Al3InO4 (space group Amm2); rSCAN; electron effective mass: 0.94 m_e
MgHf2In3 (space group P4/mmm), Hg substituting for In (next to 4 Hf, 4 In and 4 Mg), 3.7% Hg; DFT-r2SCAN (remark: doubtful: differences from other cells or methods may come from unequal k-meshes, smearings or other settings); lattice constant a: 3.110 Å; lattice constant c: 13.37 Å
NiCu2Al (space group P4/mmm); DFT-r2SCAN; density of states within about 0.4 eV of the Fermi level: 0.408 states/eV per atom
Zn₂AgY₃ (space group P4/mmm); DFT-PBEsol; density of states within about 0.2 eV of the Fermi level: 0.948 states/eV per atom